Simulation summary

Within r2SCAN, Ba2SnMo2N4 in P21, No. 4 is found to have a net moment of 0.0 μB per atom.
Bi2Zn2Mn3In4Te7Se in Pmm2, No. 25 was studied in r2SCAN+rVV10 (remark: the magnetic order is undecided), where its net moment equals 0.0 μB per atom.